* rhombohedral Cu2TeI6 (No. 148): r2SCAN+D3(BJ) elastic constant C13 8.25 GPa, elastic constant C33 20.98 GPa, elastic constant C44 5.44 GPa, Poisson's ratio (Hill average) 0.284
* tetragonal CdNi8 (No. 139): DFT-PBEsol elastic constant C13 165.7 GPa, elastic constant C33 270.7 GPa, elastic constant C44 119.8 GPa, largest spin moment on one atom 0.549 μB, Poisson's ratio (Hill average) 0.316, longitudinal speed of sound in a polycrystal 5.713 km/s
* rhombohedral PbRb2Se2O8 (No. 166): DFT-r2SCAN elastic constant C13 26.36 GPa, elastic constant C33 76.79 GPa, elastic constant C44 21.11 GPa, Poisson's ratio (Hill average) 0.298, longitudinal speed of sound in a polycrystal 3.688 km/s, transverse speed of sound in a polycrystal 1.979 km/s
* alpha-tantalum hemicarbide (No. 164): DFT-r2SCAN elastic constant C13 147.9 GPa, elastic constant C33 531.3 GPa, elastic constant C44 138.5 GPa, Poisson's ratio (Hill average) 0.267, longitudinal speed of sound in a polycrystal 5.622 km/s, transverse speed of sound in a polycrystal 3.168 km/s
* Pr2ZrO2 (I4/mmm): DFT-PBEsol elastic constant C13 31.81 GPa, elastic constant C33 50.22 GPa, elastic constant C44 16.06 GPa, Poisson's ratio (Hill average) 0.280, longitudinal speed of sound in a polycrystal 3.527 km/s, transverse speed of sound in a polycrystal 1.948 km/s
* Sc2HfPd (P4/mmm): DFT-PBEsol elastic constant C13 75.66 GPa, elastic constant C33 121.7 GPa, elastic constant C44 59.00 GPa, Poisson's ratio (Hill average) 0.295, longitudinal speed of sound in a polycrystal 4.487 km/s, transverse speed of sound in a polycrystal 2.418 km/s
* ScSb5Te9 (P3m1): r2SCAN+D3(BJ) elastic constant C13 17.44 GPa, elastic constant C33 35.77 GPa, elastic constant C44 18.93 GPa, Poisson's ratio (Hill average) 0.235
* tetragonal InZn2Nb (No. 123): DFT-PBEsol elastic constant C13 80.57 GPa, elastic constant C33 205.2 GPa, elastic constant C44 82.23 GPa, Poisson's ratio (Hill average) 0.253, longitudinal speed of sound in a polycrystal 5.167 km/s, transverse speed of sound in a polycrystal 2.971 km/s
* tetragonal PbCo4Sc5 (No. 123): DFT-PBEsol elastic constant C13 53.96 GPa, elastic constant C33 144.0 GPa, elastic constant C44 30.77 GPa, largest spin moment on one atom 0.374 μB, Poisson's ratio (Hill average) 0.312, longitudinal speed of sound in a polycrystal 4.712 km/s
* tetragonal AlNaMg2Te4 (No. 121): DFT-PBEsol elastic constant C13 28.51 GPa, elastic constant C33 29.77 GPa, elastic constant C44 14.21 GPa, Poisson's ratio (Hill average) 0.372, longitudinal speed of sound in a polycrystal 3.363 km/s, transverse speed of sound in a polycrystal 1.518 km/s